Calculated properties

When La3AuIn2 in P4/mmm is calculated with r2SCAN, the electric field gradient (EFG) V_zz at gold nuclei is 4.97 ×10²¹ V/m², the (V_xx − V_yy)/V_zz at the Au site is 0.00, the modulus of the gold nuclear quadrupole coupling e²Qq/h is 65.7 MHz and the highest ν_NQR(Au) is 32.9 MHz.
When KRuBr5 in #2 is calculated with r²SCAN+rVV10, the theoretical bandgap is 0.30 eV.
We ran r²SCAN with HSE06 band edges on Ta on U's site in K2UO4 in I4/mmm (in the growth that favours it most) and found that its formation energy with the Fermi level at midgap is 0.92 eV.
We ran r2SCAN on Pd2Cu3Au in #123 and found that its highest ν_NQR(Au) is 54.4 MHz.
We ran r2SCAN on La4Mg3Fe in #123 and found that its plasma energy is 2.52 eV, its Fermi-surface rms average of v_F is 3.00 ×10⁵ m/s, its product of resistivity and mean free path is 26.0 ×10⁻¹⁶ Ω m², its ω_p,min is 1.96 eV, its largest principal value of ω_p is 2.76 eV and its best-axis ρλ is 20.9 ×10⁻¹⁶ Ω m².
When TlUCl4 in C2/c is calculated with r²SCAN+U shifted to the HSE06 gap, the 589 nm refractive index is 1.67.
When MgFeIr6 in #123 is calculated with r²SCAN + spin-orbit coupling, the orbital moment μ_L of Fe for spins parallel to the a axis is 0.059 Bohr magnetons and the orbital magnetic moment of iron with spins along the b axis is 0.078 Bohr magnetons.
We ran r2SCAN on SrMgAu2Ge2 in P-3m1 and found that its electric field gradient (EFG) V_zz at gold nuclei is 23.0 ×10²¹ V/m² and its (V_xx − V_yy)/V_zz at the Au site is 0.00.
We ran r2SCAN on LaHgO2Cl in #11 and found that its electric field gradient (EFG) V_zz at mercury nuclei is -65.2 ×10²¹ V/m² and its (V_xx − V_yy)/V_zz at the Hg site is 0.14.
When Ba2FePdO6 in #225 is calculated with r²SCAN+U, the magnetization M is 0.10 μB per atom.
We ran r²SCAN + spin-orbit coupling on Co6AlGe in #123 and found that its Al orbital moment for magnetization along the c axis is -0.003 Bohr magnetons and its orbital moment μ_L of Al for spins parallel to the a axis is -0.002 Bohr magnetons.
We ran G0W0@r²SCAN, plus r²SCAN's shift by spin-orbit coupling on stephanite (Ag5SbS4) (at the r²SCAN equilibrium geometry) and found that its theoretical bandgap is 1.59 eV. Measurements on it find a band gap of 1.6 eV (stephanite).
We ran r2SCAN on the 193Ir Mössbauer spectrum of LaIrPF in P4/nmm and found that its nuclear quadrupole splitting of Ir is -1.60 mm/s, its electric field gradient (EFG) V_zz at iridium nuclei is -10.4 ×10²¹ V/m² and its (V_xx − V_yy)/V_zz at the Ir site is 0.00.
When Ba2HgPuS5 in #9 is calculated with r²SCAN+rVV10, the E_form is -1.80 eV/atom.
We ran r2SCAN on Mg4P6N12S in #217 (300 K) and found that its percentage of the inverse lifetime of heat-carrying phonons due to four-phonon collisions is 3.
We ran r²SCAN with HSE06 band edges on an O-site vacancy (V_O) in Cd2OSe in #122 (in the growth environment that most promotes this defect) (remark: further charges may be stable) and found that its formation energy with the Fermi level at midgap is -0.41 eV.
We ran r2SCAN on the 193Ir Mössbauer parameters of Sc3NiIr2 in #123 and found that its nuclear quadrupole splitting of Ir is 1.31 mm/s, its electric field gradient (EFG) V_zz at iridium nuclei is 8.49 ×10²¹ V/m² and its (V_xx − V_yy)/V_zz at the Ir site is 0.00.
When InAl3N4 in #8 is calculated with r2SCAN, the largest linear electro-optic coefficient is 1.72 pm/V, the max. electro-optic FOM (n³r) is 19.2 pm/V and the max. EO figure of merit n³r/ε_r (ε_r parallel to the field) is 1.97 pm/V.
When La2GaN3 in #15 is calculated with r²SCAN + spin-orbit coupling, the S (undoped, τ ∝ 1/DOS, 900 K) is -659 μV/K.
We ran r2SCAN on Hf2Co2Cu in #71 and found that its mean spins by Hirshfeld partitioning (Co) is 0.74 μB.
When Pb replacing Bi (Pb_Bi) in Bi2WO4(TeO3)2 in #15 (in the growth environment that most promotes this defect) is calculated with r²SCAN+rVV10 with HSE06 band edges (remark: further charges may be stable), the formation energy with the Fermi level at midgap is 0.15 eV.
When bismuth manganite in #14 is calculated with r2SCAN, the Curie temperature is 234 K, the T_MF is 349 K, the Curie–Weiss temperature is 339 K, the magnon energy bandwidth is 90 meV, the spin-wave stiffness constant D is 104 meV Å² and the micromagnetic exchange stiffness is 2.7 pJ/m. As measured, BiMnO3 (monoclinic distorted perovskite) has a Curie-Weiss temperature of 110 K (magnetic susceptibility). As measured, BiMnO3 (perovskite) has a Curie temperature of 105 K (bulk).
When the 193Ir Mössbauer spectrum of IrSb3S6 in P21/m is calculated with r²SCAN+rVV10, the nuclear quadrupole splitting of Ir is -2.11 mm/s, the electric field gradient (EFG) V_zz at iridium nuclei is -12.4 ×10²¹ V/m² and the (V_xx − V_yy)/V_zz at the Ir site is 0.81.
When NaCl-type TbAs(100) with a hexagonal LiPd(10-10) overlayer is calculated with r²SCAN+rVV10 (remark: the work of separation and contact potential missed their lab checks), the ideal work of separation is 1.89 J m-2 and the contact potential V_c is -0.82 eV.